Task: estimate the r²SCAN on r²SCAN+rVV10 geometries result for a C atom (in C10H31N5Ta; bonded to 3 H and N; one of 10 alike) of reacted Ta(NMe2)5 (turned into C10H31N5Ta (with H from the slab, on Hf and O)) on hydroxylated monoclinic HfO2(-111) surface (2.3 terminal OH/nm², 2.3 bridging OH/nm²) (coverage 0.76 per nm²) (remark: other products may be lower).
Answer: Bader charge of C (ground state) 0.36 e, Bader charge of C (with the core hole, counting its charge) -0.78 e, adsorbate's gain of Bader electrons with the core hole (which overstates the charge transfer) 0.10 and range of the initial-state C 1s shifts over the like atoms (highest less lowest) 0.72 eV

Q: What does r2SCAN meta-GGA give for an additional aluminum atom in the amorphous HfSiO4 matrix (charge +1, mean over cells' lowest sites) (remark: a learned potential made the glass)?
A: The Bader charge of Al is 2.58 e and the net spin moment is 0 μB.

Task: estimate the transition-state theory on optB88-vdW//r²SCAN+rVV10 result for the reaction Mo(MeCp)(CO)2(NO) → O* + C8H7MoNO2* (Mo(MeCp)(CO)2(NO) = dicarbonyl(methylcyclopentadienyl)(nitrosyl)molybdenum) at a full inhibitor layer of acetic acid (bound by AcOH → C2H3O2* + ½ H2; 5.6 per nm²), less one molecule per cell, on clean TiN(100) (1.78 nm² cell, gas at 10 Pa) (remark: not checked against measurements; its electronic state is in doubt; with estimated vibrations).
Answer: log10 of the net rate per site in s⁻¹, ignoring competing reactions (150 °C) 4.2, log10 of the net rate per site in s⁻¹, ignoring competing reactions (250 °C) 4.1 and log10 of the net rate per site in s⁻¹, ignoring competing reactions (350 °C) 3.5

Q: What does optB88-vdW//PBE0-D3(BJ) give for the gas-phase reaction Al(CH2CHCH2)(N(CH3)2)2 → Al(CH2CHCH)(N(CH3)2) + HN(CH3)2 (remark: the same calculation in ωB97M-V missed its lab check on main-group barriers; the saddle lies below the separated products)?
A: The activation enthalpy at 298 K (one step) is 143.6 kJ/mol.

Q: What does transition-state theory on rev-vdW-DF2//r²SCAN+rVV10 give for the reaction O-H* + AlMe2(OiPr) → O-AlMe2* + iPrOH (AlMe2(OiPr) = isopropoxodimethylaluminium) at a full inhibitor layer of (dimethylamino)trimethylsilane (bound by SiMe3(NMe2) + H* → SiC3H9* + C2H7N; 2.8 per nm²), less one molecule per cell, on amorphous SiO2 surface with an OH density of 4.1 nm⁻² (1.45 nm² cell, gas at 10 Pa) (remark: not checked against measurements; from a constrained structure, not a true saddle; one patch of a glass that a learned potential made; the slab has a lower form; the true top may be higher; with estimated vibrations)?
A: The log10 of the net rate per site in s⁻¹, ignoring competing reactions (150 °C) is 2.9, the log10 of the net rate per site in s⁻¹, ignoring competing reactions (250 °C) is 1.8 and the log10 of the net rate per site in s⁻¹, ignoring competing reactions (350 °C) is 1.1.

Task: estimate the DD-PBE0 on HSE06 geometries result for Cu on Zn's site next to a vacancy of O in wurtzite ZnO (P63mc) (charge +2, spin 1/2, about Cs symmetry, nucleus: Cu with 3 O at 1.85 to 1.89 Å, part of the defect and with the most spin) (remark: transition-metal guests' couplings missed their lab check; the orbital term is left out, and may be large).
Answer: axial ⁶³Cu hyperfine coupling b (A∥ = a + 2b) -268 MHz

Task: estimate the r²SCAN+rVV10//rev-vdW-DF2 result for an adlayer of C2H4 on Si-terminated IrSi(011) (axes b < a < c) (1.57 nm² cell) (remark: not checked against measurements; a forced packing, past saturation).
Answer: mean adsorption energy per adsorbate (negative if bound) (6.4 per nm²) -1.09 eV and mean adsorption energy per adsorbate (negative if bound) (7.6 per nm²) -0.46 eV

Task: estimate the ωB97M-V//ωB97X-D3(BJ) result for the gas-phase ion-pair formation e⁻ + Ni(CO)3(PMe3) → Ni(CO)2(PMe3)⁻ + CO⁺ + e⁻ (remark: not checked against measurements; the double hybrid and the other functionals disagree).
Answer: thermochemical threshold energy at 0 K 15.07 eV

Task: estimate the r²SCAN+rVV10 result for a free-standing (011) film of 8 cation layers cut from non-polar orthorhombic (Pbcn) ZrO2 (indexed on a 5.0 × 5.6 × 5.2 Å cell, with 3 H2O taken up on each face per 38 Å² cell) (remark: not checked against measurements; the Pbcn crystal isn't quite a minimum; sensitive to the arrangement of H).
Answer: mean bond length of H2O bound to 1 cation (at the face with the higher vacuum level) 2.30 Å and mean Bader charge of H2O bound to 1 cation (at the face with the higher vacuum level) 0.00 e

Q: What does ωB97M-V//ωB97X-D3(BJ) give for removal of one neutral chlorine atom from gaseous ZrCl(OH)3⁻ to leave Zr(OH)3⁻ (remark: not checked against measurements; the ion is at best metastable; a dipole-bound anion wouldn't show in this basis)?
A: The dissociation energy at 0 K is 4.90 eV.

Task: estimate the r2SCAN meta-GGA result for an O atom (neighbours Ga at 1.87 Å (which has 3 O), Zn at 1.97 Å (4 O), In at 2.16 Å (5 O), Zn at 2.32 Å (5 O); 3.04 Å from the defect) at an O vacancy (charge +1; the missing O was bonded to 2 Ga and 1 Zn; nearest metals Ga at 1.6 Å, Ga at 2.0 Å, Zn at 2.3 Å, Zn at 3.5 Å and Ga at 3.6 Å) in amorphous multicomponent oxide with In, Ga and Zn cations in a mole ratio of 1:1:2 (remark: not checked against measurements; a learned potential made the glass; this form is never the stable one in HSE06).
Answer: isotropic ¹⁷O hyperfine coupling -38.9 MHz, principal ¹⁷O hyperfine value (smallest in size) -25.7 MHz, principal ¹⁷O hyperfine value (middle in size) -25.8 MHz and principal ¹⁷O hyperfine value (largest in size) -65.3 MHz

Task: estimate the PBEsol on rescaled r²SCAN geometries result for a freestanding 2.26-nm-thick (110)-oriented thin film of copper dialuminide (I4/mcm) (21 atomic layers, both faces Al-terminated and cut 1.35 Å above the next Al layer, 300 K, current along [1-1-1]) (remark: not checked against measurements).
Answer: ballistic conductance per width (Fermi level shifted by -0.2 eV) 22.5 G₀/nm, ballistic conductance per width (Fermi level shifted by -0.1 eV) 22.8 G₀/nm, ballistic conductance per width (Fermi level shifted by +0.1 eV) 22.7 G₀/nm and ballistic conductance per width (Fermi level shifted by +0.2 eV) 21.7 G₀/nm